compound  symmetry  theory  remark  mixing enthalpy with respect to P3̄1m SrRu₂O₆ and P3̄1m SrFe₂O₆ [meV atom⁻¹]
SrFeRuO₆  P312, trigonal  r²SCAN+rVV10  doubtful: it includes the strain energy of another functional's geometry  -12.49